{"compound": "Ag2CuAlSe4", "space_group": "I-4", "method": "PBEsol+DMFT", "largest persistent d-electron local moment in the paramagnet [μ_B]": 0.024, "largest unscreened (instantaneous) d-shell local moment [μ_B]": 0.402}
{"compound": "SrCaSe3S", "space_group": "Aem2", "method": "DFT (PBEsol)", "isotropic aggregate V_P [km s⁻¹]": 4.449, "speed of sound (shear waves, polycrystal) [km s⁻¹]": 2.522, "Debye temperature from elastic constants [K]": 288.3}